Computed values

LiMgTiSbO<sub>6</sub> [#146] was studied in DFT-r2SCAN, where its density equals 4.60 g/cm³ and its cohesive energy equals 5.27 eV/atom.

AgCdAsS<sub>3</sub> [#95] was studied in DFT-HSE06, where its formation energy equals -0.34 eV/atom.

TlY<sub>7</sub>N<sub>7</sub> [#123] was studied in DFT-r2SCAN, where its density equals 6.39 g/cm³, its energy above competing phases equals 84 meV/atom, its cohesive energy equals 6.04 eV/atom and its states at Fermi level equals 0.05 per eV per atom.

Ag16Al15SbTe8S24 [P1] (no spin) was studied in r²SCANh, where its density equals 4.45 g/cm³.

Within r²SCAN+rVV10, HfTe<sub>2</sub> [#227] is found to have a bulk modulus of 36 GPa.

Ra<sub>2</sub>Ba<sub>2</sub>O(O<sub>2</sub>)<sub>3</sub> [#129] was studied in DFT-HSE06, where its computed band gap equals 3.11 eV.

Within G0W0 with spin-orbit coupling, B<sub>4</sub>As<sub>3</sub>S<sub>4</sub> [#147] is found to have a computed band gap of 1.76 eV.

Within DFT-r2SCAN, the SrCu<sub>2</sub>ZnSe<sub>3</sub>(121) surface [#62] (remark: perhaps lowered by a distortion) is found to have a surface energy of 0.44 J/m2.